{"compound": "gaseous Cr(CO)4(NH3)⁺", "system": "quartet, cation of: amminetetracarbonylchromium", "method": "B2GP-PLYP-D3(BJ)//ωB97X-D3(BJ)", "remark": "a ground state's spin is unsure; spin-contaminated", "electronic energy of the doublet relative to the quartet [eV]": -0.24}
{"compound": "gaseous Cr(CO)4(NCMe)⁺", "system": "quartet, cation of: (acetonitrile)tetracarbonylchromium", "method": "B2GP-PLYP-D3(BJ)//ωB97X-D3(BJ)", "remark": "a ground state's spin is unsure; spin-contaminated", "electronic energy of the doublet relative to the quartet [eV]": -0.29}